First-principles data

| Crystal | Case | Functional | Remark | Result |
|---|---|---|---|---|
| Ti(OMe)4 adsorbed on bare NiSi(010), in the setting Pnma, whose b is the shortest axis | coverage 0.89 per nm², intact | r²SCAN+rVV10 | partly dissociated, with a bond stretched by over 18%; the thin slab distorts; the surface is metastable, as it has a lower form | Bader net charge on the adsorbed molecule or its fragments -1.10 e; ΔΦ -1.56 eV |
| CH3CHCH on MnP-type RhSi(011), Si-terminated, in the b < a < c axis setting | - | rev-vdW-DF2 | - | net adsorbate charge (Bader partitioning of the electron density) -0.66 e; work function shift on adsorption at 1 adsorbate per 1.58 nm² -0.24 eV; highest unscaled harmonic adsorbate frequency ω_max 3024 cm-1 |
| Si(OEt)4 adsorbed on Si0.5Ge0.5(100)-(2×1), with one H on each dimer atom | 0.82 intact molecules per nm² | r²SCAN+rVV10 | one random arrangement of the alloy | Bader net charge on the adsorbed molecule or its fragments -0.03 e; shift in the local vacuum level above the surface upon adsorption -0.11 eV |
| CNC(CH3)NC/Rh(111) | - | rev-vdW-DF2 | - | net adsorbate charge (Bader partitioning of the electron density) -0.55 e; work function shift on adsorption at 1 adsorbate per 1.01 nm² -0.42 eV; highest unscaled harmonic adsorbate frequency ω_max 3066 cm-1 |
| atomic N adsorbed on hydroxylated anatase TiO2(001), with 4.7 terminal OH per nm² | coverage of 0.78 nm⁻² | r²SCAN+rVV10 | the real surface's reconstruction is left out; at best metastable, as a reacted form is lower in r2SCAN+rVV10; a bond of the surface opens | Bader net charge on the adsorbed molecule or its fragments -0.46 e; shift in the local vacuum level above the surface upon adsorption 0.09 eV; absolute value of the Hirshfeld magnetic moment on the adsorbate 0.41 Bohr magnetons |
| Co(C2H4)Cl* on Al/Co-terminated CoAl(110) | - | rev-vdW-DF2 | - | net adsorbate charge (Bader partitioning of the electron density) -1.60 e; work function shift on adsorption at 1 adsorbate per 0.91 nm² -0.39 eV; highest unscaled harmonic adsorbate frequency ω_max 2991 cm-1 |
| SiHMe3 adsorbed on fluorinated monoclinic HfO2(-111), with 18.3 F per nm² | 0.76 intact molecules per nm² | r²SCAN+rVV10 | the surface is metastable, as it has a lower form; a bond of the surface opens | Bader net charge on the adsorbed molecule or its fragments 0.14 e; shift in the local vacuum level above the surface upon adsorption -0.59 eV |
| Hf(OMe)4 adsorbed on bare Mo(110) | 0.89 intact molecules per nm² | r²SCAN+rVV10 | - | Bader net charge on the adsorbed molecule or its fragments -0.49 e; ΔΦ -1.15 eV |
| NH2 on the Al-terminated (001) surface of θ-phase CuAl2 | - | rev-vdW-DF2 | - | net adsorbate charge (Bader partitioning of the electron density) -0.90 e; work function shift on adsorption at 1 adsorbate per 1.46 nm² -0.32 eV; highest unscaled harmonic adsorbate frequency ω_max 3385 cm-1 |
| SnCl4 on the Si(100)-(2×1):Cl surface, one Cl on every dimer atom | 0.85 intact molecules per nm² | r²SCAN+rVV10 | - | Bader net charge on the adsorbed molecule or its fragments 0.00 e; shift in the local vacuum level above the surface upon adsorption 0.10 eV |
| atomic Cl adsorbed on Co/Si-terminated CoSi(100) precovered with 20.5 Co per nm² | 1.17 nm² cell | rev-vdW-DF2 | - | net adsorbate charge (Bader partitioning of the electron density) -0.50 e; Δφ on adsorption 0.15 eV; highest unscaled harmonic adsorbate frequency ω_max 262 cm-1 |
| CH2CCHC(CH2)O adsorbed on Si-terminated PtSi(011) (axes b < a < c) | - | rev-vdW-DF2 | - | net adsorbate charge (Bader partitioning of the electron density) -1.98 e; work function shift on adsorption at 1 adsorbate per 1.58 nm² -0.35 eV; highest unscaled harmonic adsorbate frequency ω_max 3174 cm-1 |
| cyclo[C(CHCH3)CHCHCHCHCH] adsorbed on Ru(10-11) | - | rev-vdW-DF2 | - | net adsorbate charge (Bader partitioning of the electron density) -0.56 e; work function shift on adsorption at 1 adsorbate per 0.93 nm² -1.12 eV; highest unscaled harmonic adsorbate frequency ω_max 3087 cm-1 |
| adsorbed N2 on β-Si3N4(0001) with surface densities of 6.0 nm⁻² OH and 6.0 nm⁻² NH | 0.67 intact molecules per nm² | r²SCAN+rVV10 | the surface is metastable, as it has a lower form | Bader net charge on the adsorbed molecule or its fragments 0.00 e; shift in the local vacuum level above the surface upon adsorption -0.01 eV |
| H adatom on CO-precovered, Si-terminated CoSi2(111) (3.6 CO per nm²) | lateral cell area: 1.12 nm² | rev-vdW-DF2 | - | net adsorbate charge (Bader partitioning of the electron density) -0.60 e; Δφ on adsorption 0.05 eV; highest unscaled harmonic adsorbate frequency ω_max 2034 cm-1 |
| CH2NH2/Ni(111) | - | rev-vdW-DF2 | - | net adsorbate charge (Bader partitioning of the electron density) -0.01 e; work function shift on adsorption at 1 adsorbate per 0.85 nm² -1.11 eV; highest unscaled harmonic adsorbate frequency ω_max 3426 cm-1 |